1. NaGeP (R3m): DFT-r2SCAN a-axis length 3.633 Å, lattice constant c 16.95 Å, density 3.254 g/cm^3, average nearest-neighbor distance ⟨dNN⟩ 2.602 Å
2. Ge5Si (P21): DFT-HSE06 calculated smallest valence-to-conduction band gap at the same k-point 1.117 eV
3. Ba4SeS5 (Cm): DFT-PBEsol (remark: without LO-TO splitting) highest Γ-point phonon frequency 399 cm-1
4. V₂TiTa₃N₆ (P-6): PET-OMAD-S (machine-learned potential) atomic volume 10 Å³ per atom
5. TaTiNb4Si4 (P4/m), +0.5% biaxial strain in the (001) plane: HSE03 calculated energy band gap 0.0 eV
6. 3C-carborundum, +2.25% shear strain between [110] and [001]: DD-PBE0 calculated energy band gap 2.2 eV; vs experimental value: unstrained SiC (β (cubic, diamond-type), F-43m): band gap 2.2 eV
7. RuRb₂Br₆ (Fm-3m): DFT-r2SCAN (remark: doubtful: the run may have ended in a false, metastable or unconverged electronic or spin state; without LO-TO splitting) highest Γ-point phonon frequency 222 cm-1
8. MgCd3 (I4/mmm), on the lattice of MgAg3: r2SCAN+D3(BJ) electronic DOS in a window of about ±0.2 eV centered on the Fermi energy 0.299 states/eV per atom, average Fermi velocity 11.66 10⁵ m/s
9. La₂MgSiO₆ (C2/m), on the lattice of MgLa2TiO6: DFT-r2SCAN ε(0) 37
10. Ga₄InSb₅ (Imm2): DFT (LDA) calculated energy band gap 0.0 eV
11. MgAg2Al2 (C2/m), at 4.5 GPa: DFT-PBEsol min. optical phonon freq. at Γ (imag. as negative) 69.67 cm-1
12. Al₂YSc₃N₆ (P-3m1): DFT-r2SCAN heat of formation -1.8 eV atom⁻¹